- substitutional Mn on the Ir site at the Σ3 (112)[1-10] symmetric tilt grain boundary of CsCl-type IrAl, solute coverage of one atom per 0.88 nm²: RPBE (remark: not checked against measurements) solute binding energy at the most stable site relative to a substitutional site in bulk IrAl, negative if bound 0.50 eV